Simulation summary

At the PBE level, Pr₆Fe₁₆Ge₇ [Fm-3m] shows a formation energy of -0.17 eV per atom.

At the PBEsol level, Bi₂FeScO₆ [P4/mmm] shows a formation energy of -1.65 eV per atom.

According to PBE+D3(BJ), HfZrTiTe₆ [R3] has a formation energy of -0.79 eV per atom.

According to PBE, W₂Ni₂CS [Pmn2₁] has a formation energy of 0.21 eV per atom.

According to PET-OMAD-S+D3(BJ) (machine-learned potential), a 2D sheet of arsenious sulfide has a formation energy of -0.11 eV per atom.

According to PBEsol, Ti₄MoN₅ [P-6m2] has a formation energy of -1.46 eV per atom.

At the RPBE level, tin niobate [R3] (remark: doubtful: it includes the strain energy of another functional's geometry) shows a formation energy of -2.21 eV per atom.

At the r²SCAN level, ZrNb₄C₂N₃ [R-3m] (remark: doubtful: it includes the strain energy of another functional's geometry) shows a formation energy of -1.06 eV per atom.